* gaseous Ga(O2CH)⁻, doublet, rearranged, anion of: (formato)gallium: ωB97X-D3(BJ) shortest d(Ga–O) 2.002 Å
* gaseous [Ga(OtBu)]2: PBE0-D3(BJ) shortest Ga-O bond in the coordination sphere of the central atom 2.015 Å, d_max(Ga-O), center to ligand 2.035 Å, intrinsic atomic orbital charge on the central Ga 0.35 e, net Bader charge on the Ga center 0.71 e, M···M distance (M = central atom) 3.210 Å